Computed values

## RhF3 (R-3c)
LDA results
theoretical band gap: 0.9 eV